ZnGa2O4(100) on top of MgRh2O4(100) was studied in r²SCAN+rVV10, where its interface separation energy equals 5.07 J m-2, its shortest film–substrate distance equals 1.97 angstrom and its interfacial dipole equals 1.11 eV.

Within r²SCAN+rVV10, bilayer CuC3NH4I is found to have a separation work of 0.223 J m-2, a shear stiffness per unit area of 15.3 GPa/nm and a vertical distance between the layers' facing surface atoms of 1.54 angstrom.